{"formula": "Ba2 F1 Sb1(101̄1)", "sg": "R3̄m", "xc": "r²SCAN+rVV10", "valence band maximum below the vacuum level [eV]": 2.5}